Computed values

Formula, Space group, Theory, CIE 1976 lightness, a* (CIELAB colour), b* (CIELAB color), Chroma C*
Nb4W3Mo, Pmmm, DFT (r2SCAN), 78, 2, -1, 2
Sc2PtIn, P4/mmm, DFT (r2SCAN), 74, 2, 6, 6
Ag3Au8Al2, P2/m, DFT (r2SCAN), 91, -2, 8, 8
NaCl-type holmium monoarsenide, -, DFT (r2SCAN), 66, 2, 1, 2
Ba2ZrIrO6, Fm-3m, DFT (r2SCAN), 47, -3, -5, 6
rhombohedral Cr₂RuN, R3m, DFT (r2SCAN), 83, 0.00, 2, 2
tetragonal V₅Ru₂Ir, I4/mmm, DFT (r2SCAN), 83, -1, 0.00, 1
double hexagonal close-packed praseodymium, -, DFT (r2SCAN), 84, 0.00, -1, 1
rhombohedral Li₂Pt₃Sb₂, R3m, DFT (r2SCAN), 77, 9, 13, 16
orthorhombic Sc₂Pt₄Si₃, Cmce, DFT (r2SCAN), 74, 2, 4, 4
tetragonal YCoIn₄Ga, P4/mmm, DFT (r2SCAN), 84, -3, 1, 3
hexagonal Sr₅Ge₇, P6̄2m, DFT (r2SCAN), 70, -3, -7, 8
triclinic Ta₄RuRh₅, P1̄, DFT (r2SCAN), 80, 0.00, 1, 1
Sc3Ru2In3, P-62m, DFT (r2SCAN), 78, 4, 3, 5
orthorhombic Sc₂AuSi, Amm2, DFT (r2SCAN), 78, -4, 12, 13
monoclinic Ca₃Ga₂Si₄, C2/m, DFT (r2SCAN), 62, 7, -16, 17
trigonal ScZr₂N₃, P3̄m1, DFT (r2SCAN), 91, -14, 68, 69
orthorhombic YScGa₂, Amm2, DFT (r2SCAN), 74, 0.00, 7, 7
monoclinic La₃Rh₂Ir, C2/m, DFT (r2SCAN), 74, -2, -3, 4
orthorhombic Nb₁₂CuSn₃, Pmmm, DFT (r2SCAN), 81, 2, 3, 3
tetragonal Mg₅Au₄Ga₄, I4/m, DFT (r2SCAN), 91, 0.00, 1, 1
hexagonal NaSnSb, P6₃mc, r2SCAN+rVV10, 74, 0.00, -4, 4
monoclinic Zn₅In, C2/m, DFT (r2SCAN), 90, 0.00, -3, 3
Ca3Ga2Si2, Immm, DFT (r2SCAN), 71, -1, -2, 2
monoclinic Sc₂HfCo₂, C2/c, DFT (r2SCAN), 80, -2, 5, 5
tetragonal Sc₄CO₂N, I4/mmm, DFT (r2SCAN), 56, -1, -2, 3
trigonal Ra₃Bi₂MgO₉, P3̄m1, DFT (r2SCAN), 45, 0.00, 1, 1
Ti4PdC2, Cmcm, DFT (r2SCAN), 73, 1, -1, 1
monoclinic IrCu₂Ga₈, C2/m, DFT (r2SCAN), 85, 0.00, 0.00, 0.00
orthorhombic Zr₆In₅Sn, Immm, DFT (r2SCAN), 74, 3, 1, 3
tetragonal ZrPd₆Au₂, P4₂/mnm, DFT (r2SCAN), 79, 2, 2, 3
monoclinic Ti₂V₂C₃, C2/m, DFT (r2SCAN), 74, 2, 3, 4